DFT results

tantalum tungsten molybdenum nitride (Ta2WMoN4) (P3m1), at 2 GPa | PBEsol | density of states within about 0.2 eV of the Fermi level 0.297 states/eV per atom
magnesium beryllium zinc sulfide (MgBeZn4S6) (Cm), -1% uniaxial strain parallel to [100] | PBEsol | calculated band gap 2.62 eV
CH7N7O4 (Pc) | B3LYP | calculated band gap 4.10 eV
Na2TeF6 (P-31m), P-31m-ordered, unlike-pair fraction 67% | PBEsol | calculated band gap 4.07 eV